{"compound": "InAl3Ga3P4Sb3", "space_group": "Cm", "system": "+1.5% biaxial strain in the (001) plane", "method": "PBEsol", "softest optical mode frequency at q = 0 (negative if unstable) [cm-1]": 32.98}